First-principles data

Experimentally, bulk GaSb (sphalerite, F-43m) has a band gap of 0.7 eV. DFT (PBE) gives the zinc-blende GaSb(110) surface (8.8 Å thick) a theoretical smallest direct gap of 0.871 eV.
DFT-LDA predicts that Ag at the Pd position (Ag(Pd)) in PdAsP in Cc, No. 9 (dopant: Ag, 25%) has a lattice constant a of 6.908 Å, a lattice constant b of 6.070 Å, a lattice constant c of 6.048 Å, a mean distance from the doped site to its 4 nearest neighbours of 2.448 Å and a change in volume per atom of 2.105 %.